Calculated properties

an O vacancy with added N near the interface of amorphous Hf0.5Zr0.5O2 on amorphous SiO2 (1.2 Å into the amorphous Hf0.5Zr0.5O2 from interface 1) was studied in r2SCAN meta-GGA (remark: one site in one model; the passivant doesn't stay bonded at the defect; the defect moves or rebonds away from this site; includes a wider rearrangement of the stack; an unsure charge correction; the same calculation in HSE06 missed its lab check), where its transition level above valence band of amorphous Hf0.5Zr0.5O2 (+5/+4) equals 0.71 eV.